[r2SCAN] AgTaCl₆ (space group R3̄), Ni_Ag, 1 in 4: theoretical widest gap near the Fermi level = 2.123 eV, theoretical gap between filled and empty levels = 0.000 eV
[PBEsol+D3] Au₄Ag₃In₂ (space group C2/m): density of states within about 0.2 eV of the Fermi level = 0.294 states/eV per atom
[r2SCAN] ordered Sn₀.₁₂₅Ge₀.₈₇₅ (space group C2/m): lattice constant a = 14.20 Å, lattice constant b = 8.196 Å, lattice constant c = 7.091 Å
[r²SCAN+rVV10] TiPdGe (space group P6₃mc), (112̄0) surface plane, 8.4 Å film (remark: doubtful: it includes the strain energy of another functional's geometry): surface energy = 2.05 J/m2
[rVV10] VMo2TaS8 (space group Pmm2), Nb substituting for Mo (site 2 of 2), 1 in 4: substitution energy = -0.49 eV
[PBEsol] Pd₇Ag₆ (space group R3̄m): energy of formation = 0.05 eV/atom
[optB88-vdW] Ba2GaSn6 (space group Fm-3m), (110) surface, 7.2 Å film (remark: doubtful: it includes the strain energy of another functional's geometry): surface energy = 0.47 J/m2
[r²SCAN+rVV10] D03 Fe₃Ga, Ti_Ga, 1 in 8 (remark: doubtful): density of states within about 0.4 eV of the Fermi level = 0.675 states/eV per atom, spin polarisation near the Fermi level = -48.50 %, net spin moment of the cell = 59.66 μB, largest spin moment on one atom = 2.738 μB
[HSE06] stannite-type CZGeS, Pb_Zn, 1 in 4: theoretical widest gap near the Fermi level = 0.937 eV, theoretical gap between filled and empty levels = 0.937 eV; vs measured: undoped Cu2ZnGeS4 (stannite, I-42m): band gap = 2.25 eV (300 K, direct)
[r2SCAN] Zr₄NbC₄ (space group I4/m), (001) surface plane, 9.3 Å film: theoretical band gap = 0.00 eV
[PBEsol] Au₅Cu₄ (space group I4/mmm): theoretical band gap = 0.00 eV
[PBEsol] UPd5Al2 (space group Fmmm), neutral H interstitial, 32-atom cell: density of states within about 0.4 eV of the Fermi level = 0.979 states/eV per atom, spin polarisation near the Fermi level = 72.26 %, net spin moment of the cell = 8.65 μB, largest spin moment on one atom = 1.884 μB
[optB88-vdW] Sc₄FeBi (space group C2/c), (010) surface plane, 12.4 Å film (remark: doubtful: it includes the strain energy of another functional's geometry): surface energy = 0.80 J/m2
[r2SCAN] BaIr₄Ge₆ (space group I4̄2m), (001) surface plane, 13.4 Å film: mean distance to the nearest neighbour = 2.498 Å, distance between the film's outermost nuclei = 12.67 Å, shortest distance between two atoms = 2.365 Å
[HSE06] ordered Cs₂Cd₀.₅Hg₀.₅Te₂ (space group I222): density = 4.805 g/cm³, mean distance to the nearest neighbour = 3.274 Å, lattice constant a = 7.559 Å, lattice constant b = 8.002 Å, lattice constant c = 15.48 Å, mean distance from Cd to its 4 nearest neighbours = 2.885 Å
[AM05] W₂B (tungsten hemiboride) (space group I4/mcm): density of states within about 0.2 eV of the Fermi level = 0.581 states/eV per atom
[TASK] AgP2VS6, sheet (remark: not the ground state): electron affinity = 5.66 eV
[HSE12] ordered Hf₀.₆Zr₀.₄N (space group Cm), V_Zr⁰ (site 1 of 2), 30-atom cell: density of states within about 0.4 eV of the Fermi level = 0.224 states/eV per atom
[HSEsol] InAsO₄ (indium orthoarsenate) (space group I4₁/amd), (110) surface plane, 9.7 Å film: electron affinity = 5.54 eV
[PBEsol] BaZnAl₃ (space group I4mm), V_Al⁰ (4-fold site), 45-atom cell: density of states within about 0.4 eV of the Fermi level = 0.366 states/eV per atom
[PBEsol] Sc₆As₂S (space group C2/m), (110) surface plane, 10.6 Å film: density of states within about 0.2 eV of the Fermi level = 1.297 states/eV per atom
[r²SCAN+SOC] Ta₂N (tantalum heminitride) (space group P3̄1m), Bi_Ta, 1 in 18: density of states within about 0.4 eV of the Fermi level = 0.381 states/eV per atom
[HSE06] IrRh2Zn (space group I-4m2), (100) surface, 3.8 Å film: density of states within about 0.2 eV of the Fermi level = 0.686 states/eV per atom
[PBEsol] MnFe₂Ga (space group Fm3̄m), (110) surface plane, 4.0 Å film (remark: not the ground state): surface energy = 2.47 J/m2